## ordered Ta1.5Nb0.5O5 (Cm), (001) plane strained biaxially by +0.8%
DFT-PBEsol results
energy relative to the unstrained cell: 2.632 meV/atom
mean in-plane stress, positive in tension: 3.998 GPa

## ordered Si0.25Ge0.75 (P3m1), (0001) plane strained biaxially by +1.5%
PET-MAD-S 1.6 (machine-learned potential) results
energy relative to the unstrained cell: 4.873 meV/atom
mean in-plane stress, positive in tension: 2.276 GPa

## AgZn5 (Cmmm), +1.2% biaxial strain in the (001) plane
DFT-PBEsol results
remark: doubtful
energy relative to the unstrained cell: 1.167 meV/atom

## ZnBa2O3 (Immm), uniaxial strain ∥ [100]: +1%
PET-OMat-S (machine-learned potential) results
energy relative to the unstrained cell: 0.499 meV/atom
uniaxial stress, positive in tension: 0.874 GPa

## SnHf2 (I4/mmm), (001) plane strained biaxially by +3%
MACE-MPA-0 (machine-learned potential) results
energy relative to the unstrained cell: 18.21 meV/atom
mean in-plane stress, positive in tension: 4.351 GPa

## BaCF (C2/m), +4.5% shear strain between [100] and [010]
N12 results
energy relative to the unstrained cell: 2.889 meV/atom
shear stress: 0.971 GPa

## NiPt4Fe5 (P4/mmm), uniaxial strain ∥ [001]: -1.5%
hybrid DFT (HSE06) results
remark: doubtful
energy relative to the unstrained cell: 1.892 meV/atom

## Zn2Au2Ba3P4 (P-3m1), (0001) plane strained biaxially by -2%
MACE-MPA-0 (machine-learned potential) results
energy relative to the unstrained cell: 7.426 meV/atom
mean in-plane stress, positive in tension: -2.528 GPa